{"formula": "Fr3LaAs2O8", "sg": "P-3m1, trigonal", "xc": "DFT (r2SCAN)", "mean Bader basin volume V_Bader of Fr [Å^3]": 38.5, "mean Bader basin volume V_Bader of La [Å^3]": 19.0, "mean Bader basin volume V_Bader of As [Å^3]": 7.6, "mean Bader basin volume V_Bader of O [Å^3]": 17.9}
{"formula": "6H-Ru2NiBa3O9", "xc": "r2SCAN+U", "mean Bader basin volume V_Bader of Ba [Å^3]": 21.7, "mean Bader basin volume V_Bader of Ni [Å^3]": 8.6, "mean Bader basin volume V_Bader of Ru [Å^3]": 9.7, "mean Bader basin volume V_Bader of O [Å^3]": 12.2}